Computed values

EAM (force field) run on Mo2Fe (Fmmm), +1% uniaxial strain along [001] finished: energy relative to the unstrained cell = 1.134 meV/atom, uniaxial stress, positive in tension = 2.531 GPa
PET-MAD-S 1.6+D3(BJ) (machine-learned potential) run on selenium disulphide (C2, monoclinic), under biaxial strain of -1% in the (010) plane (remark: doubtful: it relaxed to a cell whose proportions differ from the given one's by over 8%) finished: energy relative to the unstrained cell = 0.593 meV/atom, mean in-plane stress, positive in tension = -0.410 GPa
PET-OMat-S (machine-learned potential) run on La8Te (P-62m, hexagonal), (11-20) in-plane biaxial strain of +4.5%, no out-of-plane cell relaxation finished: energy relative to the unstrained cell = 24.97 meV/atom, mean in-plane stress, positive in tension = 2.292 GPa
DFT-PBE run on zinc-blende cadmium(II) telluride, under biaxial strain of -0.5% in the (110) plane finished: energy relative to the unstrained cell = 0.357 meV/atom, mean in-plane stress, positive in tension = -0.314 GPa
MACE-MPA-0 (machine-learned potential) run on Bi5SbSeTe8, two-dimensional crystal, uniaxially strained by +1.5% along a shortest lattice vector, transverse dimensions unchanged finished: energy relative to the unstrained cell = 1.148 meV/atom, uniaxial stress, positive in tension = 0.733 N/m
DFT-PBEsol run on Ba4P2FCl (C2/m, monoclinic), under biaxial strain of -0.5% in the (010) plane finished: energy relative to the unstrained cell = 0.307 meV/atom, mean in-plane stress, positive in tension = -0.261 GPa
PET-OMat-S (machine-learned potential) run on CoPt2Ni (Cmmm), +0.75% biaxial strain in the (100) plane (remark: not the ground state) finished: energy relative to the unstrained cell = 1.750 meV/atom, mean in-plane stress, positive in tension = 2.760 GPa
revPBE run on titanium orthosilicate (Cmmm, orthorhombic), +4.5% strain along the [001] axis, no transverse cell relaxation finished: energy relative to the unstrained cell = 28.36 meV/atom, uniaxial stress, positive in tension = 20.49 GPa